## bixbyite In2O3 (Ia-3), N on O's site next to Ti on In's site, in its lowest form at each charge
r2SCAN results
remark: not checked against measurements
transition level above valence band (+3/+2): 0.31 eV
pressure coefficient of the transition level's height above the valence band (+3/+2): -38 meV/GPa
pressure coefficient of the transition level's depth below the conduction band (+3/+2): 72 meV/GPa

## monoclinic zirconia, (F(O)–Nb(Zr)) defect complex, charge 0, spin 1, on the O site with 3 Zr at a mean 2.09 Å, about C1 symmetry, nucleus: O with 3 Zr at 2.14 to 2.27 Å and 1 Nb at 2.28 Å, 2.28 Å from the atom with the most spin
r²SCAN on HSE06 geometries results
quadrupole coupling eQVzz/h of ¹⁷O: -0.50 MHz
net spin on the atom (in its Voronoi cell): 0.044 electrons

## Cl-doped MgZnO₂ (Pmc2₁) with 1.56% of the O sites replaced by Cl (6.6×10²⁰ cm⁻³), ordered alloy, periodic array of neutral dopants, site beside 2 Mg and 2 Zn, at the undoped r2SCAN lattice, site symmetry m, no spin-orbit coupling
TASK on r²SCAN geometries results
remark: not checked against measurements; another form is close in energy, and other methods may prefer it
dopant scattering potential for electrons (rms matrix element times cell volume, between states 0.56 Å⁻¹ apart and 0.78 eV from the band edge): 63 eV Å³

## interstitial O in the HfO₂/Si(001) interface region, 0.7 Å into the Si from interface 1, the upper (001) face of Si against HfO2, bonded to 2 Si at charge 0, bonded to 1 Hf + 2 Si at charge -2
r2SCAN results
remark: one site in one model; a metastable level in HSE06; not converged with the cell's size; the same calculation in HSE06 missed its lab check
transition level above valence band of Si (-1/-2): 0.32 eV

## α-cristobalite SiO₂(101) surface with 4.9 single silanol groups per nm², band of the Si-O stretch of OH bonded to Si (mixed with the bend of OH bonded to Si; motion of the slab's own bonds; 8 modes per cell) at the reacting site before the step O-H* + SiMe3Cl → O-SiMe2Cl* + CH4, cell area 1.6 nm²
rev-vdW-DF2 results
remark: such values missed their lab check in r2SCAN+rVV10
harmonic wavenumber (intensity-weighted mean): 899 cm-1

## F-43m GaP containing 3.9×10²⁰ cm⁻³ of Si_Ga defects (1.56% of Ga sites), non-SOC calculation, ordered array of neutral impurities, host at its undoped r2SCAN lattice constants
r2SCAN results
remark: not checked against measurements
number of free electrons per dopant: 1

## amorphous indium-gallium oxide (1:5 In:Ga), Ga atom (bonded to 5 O; 3.81 Å from the defect) at an O vacancy (charge +2; the missing O was bonded to 3 Ga; nearest metals Ga at 1.8 Å, Ga at 2.3 Å, Ga at 2.4 Å, Ga at 2.5 Å and In at 3.5 Å)
r2SCAN results
remark: not checked against measurements; a learned potential made the glass; without the cell's charged background, about 0.2 eV higher per unit of positive charge; with the core hole its sign may differ
initial-state Ga 1s binding-energy shift (relative to its element's mean in the defect-free film): 0.22 eV
initial-state Ga 1s binding-energy shift (relative to the same atom without the defect): 0.20 eV

## Mn at a Co site of the [001] Σ5 (310) symmetric tilt grain boundary in C1 (CaF2-type) CoSi₂, 0.89 nm² per solute atom
PBEsol results
remark: not checked against measurements
segregation energy from a substitutional site in bulk CoSi2 (negative if bound) (most stable site): -1.03 eV